Calculated properties

At the rVV10 level, ordered HfS1.5Te0.5 (P3m1) shows a density of states within about 0.2 eV of the Fermi level of 0.254 states/eV per atom, a shear modulus (Hill average) of 21.96 GPa, a Young's modulus (Hill average) of 54.68 GPa, an elastic constant C11 of 111.1 GPa, an elastic constant C12 of 22.93 GPa and an elastic constant C13 of 11.92 GPa.

According to HSE12s+SOC, PdTl6 (P4/mmm) (on the lattice of PdIn6) has a density of states within about 0.2 eV of the Fermi level of 0.365 states/eV per atom.

According to TM, BaIr2Tl5 (Immm) (at 4.5 GPa) has a density of states within about 0.2 eV of the Fermi level of 0.449 states/eV per atom.

At the HISS level, Sr5Ag (P4/mmm) (+1% (100) biaxial strain) shows a density of states within about 0.2 eV of the Fermi level of 0.989 states/eV per atom, an energy relative to the unstrained cell of 1.019 meV/atom and a mean in-plane stress, positive in tension of 0.309 GPa.

At the hybrid DFT (HSE06) level, W2Ru3Ni (Cm) (+2.4% biaxial strain in (100), no Poisson relaxation) shows a density of states within about 0.2 eV of the Fermi level of 0.745 states/eV per atom, an energy relative to the unstrained cell of 29.64 meV/atom and a mean in-plane stress, positive in tension of 13.56 GPa.

At the DFT (PBEsol) level, Mg3ScTe4 (Cmmm) shows a density of states within about 0.2 eV of the Fermi level of 0.523 states/eV per atom.

At the BEEF-vdW level, BaPdNiAl5 (Imm2) shows a density of states within about 0.2 eV of the Fermi level of 0.352 states/eV per atom.

According to r2SCAN+rVV10, V2RhS4Se2 (P3m1) has a density of states within about 0.2 eV of the Fermi level of 0.361 states/eV per atom, a spin polarisation near the Fermi level of -39.32 % and a largest spin moment on one atom of 1.035 μB.

According to revTPSS, Y2Cr2C3 (C2/m) has a density of states within about 0.2 eV of the Fermi level of 0.664 states/eV per atom.

According to rMS-RPBEl, ordered Zr0.8Ti0.2N (R-3m) has a density of states within about 0.2 eV of the Fermi level of 0.359 states/eV per atom.

According to DFT (r2SCAN), PtNi2Cu3 (Amm2) has a density of states within about 0.2 eV of the Fermi level of 0.655 states/eV per atom.

At the SCAN level, ScNbZn4 (F-43m) shows a density of states within about 0.2 eV of the Fermi level of 1.421 states/eV per atom.

At the DFT (r2SCAN) level, IrCu4Al5 (P4/mmm) shows a density of states within about 0.2 eV of the Fermi level of 0.274 states/eV per atom.

According to DFT (PBEsol), Sr3LaAg4 (R-3m) has a density of states within about 0.2 eV of the Fermi level of 0.758 states/eV per atom.

According to MN15-L, Zr2IrNi3Si4 (P-4m2) (+1% biaxial strain in the (001) plane, other dimensions held) has a density of states within about 0.2 eV of the Fermi level of 0.380 states/eV per atom.

At the DFT (r2SCAN) level, MgTiRh4Zn2 (P4/mmm) (+3.6% shear strain between [100] and [001]) shows a density of states within about 0.2 eV of the Fermi level of 0.356 states/eV per atom, an energy relative to the unstrained cell of 5.584 meV/atom and a shear stress of 3.561 GPa.

At the DFT (r2SCAN) level, PdSn4 (Ccce) (+3% uniaxial strain along [100]) shows a density of states within about 0.2 eV of the Fermi level of 0.373 states/eV per atom and a uniaxial stress, positive in tension of 2.169 GPa.

According to DFT (LDA), Ti2Te (P6_3/mmc) has a density of states within about 0.2 eV of the Fermi level of 0.649 states/eV per atom.

At the vdW-DF2 level, In3Ag2Co2Sb3 (P3m1) (4 GPa) shows a density of states within about 0.2 eV of the Fermi level of 0.656 states/eV per atom.

According to SCAN+rVV10, Y2AuMg (Fm-3m) (constrained to the Y2AuZn lattice) has a density of states within about 0.2 eV of the Fermi level of 0.632 states/eV per atom and a mean Fermi velocity of 4.345 10⁵ m/s.

According to GAM, Pd2B (Pnnm) (+1.5% (001) biaxial strain) has a density of states within about 0.2 eV of the Fermi level of 0.281 states/eV per atom.

According to r2SCAN+rVV10, Fe2PtAl3 (P4/mmm) has a density of states within about 0.2 eV of the Fermi level of 0.664 states/eV per atom, a spin polarisation near the Fermi level of -39.01 % and a largest spin moment on one atom of 0.173 μB.

At the DFT (r2SCAN) level, LaLuBi2 (P4/mmm) shows a density of states within about 0.2 eV of the Fermi level of 0.090 states/eV per atom, a shear modulus (Hill average) of 33.24 GPa, a Young's modulus (Hill average) of 82.81 GPa, an elastic constant C11 of 96.13 GPa, an elastic constant C12 of 50.52 GPa and an elastic constant C13 of 15.89 GPa.

At the DFT (r2SCAN) level, ordered Hf0.5Zr0.5Si (P4/mmm) (uniaxial ε_[100] = +3%, ε⊥ = 0) shows a density of states within about 0.2 eV of the Fermi level of 0.213 states/eV per atom, a mean Fermi velocity of 4.266 10⁵ m/s, an energy relative to the unstrained cell of 9.264 meV/atom and a uniaxial stress, positive in tension of 5.106 GPa.

At the DFT (PBEsol) level, molybdenum diarsenide (MoAs2) (C2/m) shows a density of states within about 0.2 eV of the Fermi level of 0.349 states/eV per atom.

At the DFT (r2SCAN) level, Ca5Ga4Sn (P4/mmm) shows a density of states within about 0.2 eV of the Fermi level of 0.384 states/eV per atom.

According to HSE12s, ZrMnPd6 (P4/mmm) has a density of states within about 0.2 eV of the Fermi level of 0.349 states/eV per atom, a spin polarisation near the Fermi level of -3.74 % and a largest spin moment on one atom of 4.597 μB.

At the DFT (r2SCAN) level, Sr2SnRuO6 (C2/m) (remark: doubtful) shows a density of states within about 0.2 eV of the Fermi level of 0.407 states/eV per atom.

According to DFT (PBEsol), VCu3 (Pm-3m) has a density of states within about 0.2 eV of the Fermi level of 0.664 states/eV per atom, a mean Fermi velocity of 3.552 10⁵ m/s, a spin polarisation near the Fermi level of -12.71 %, a largest spin moment on one atom of 1.999 μB, a shear modulus (Hill average) of 51.10 GPa and a Young's modulus (Hill average) of 138.1 GPa.

At the DFT (r2SCAN) level, TaCo2 (Fd-3m) (uniaxial ε_[111] = -4.5%, ε⊥ = 0) (remark: doubtful: the cells may be in different spin or electronic states, so their differences needn't come from the stated change) shows a density of states within about 0.2 eV of the Fermi level of 1.149 states/eV per atom, a spin polarisation near the Fermi level of -38.84 % and a largest spin moment on one atom of 1.082 μB.

According to r2SCAN+rVV10, FeCoPt4Ni4 (P4mm) has a density of states within about 0.2 eV of the Fermi level of 0.838 states/eV per atom, a spin polarisation near the Fermi level of -62.06 % and a largest spin moment on one atom of 3.180 μB.

According to AM05, Ti2FeIr2CuGa2 (P-4m2) has a density of states within about 0.2 eV of the Fermi level of 0.525 states/eV per atom, a spin polarisation near the Fermi level of 22.55 % and a largest spin moment on one atom of 1.074 μB.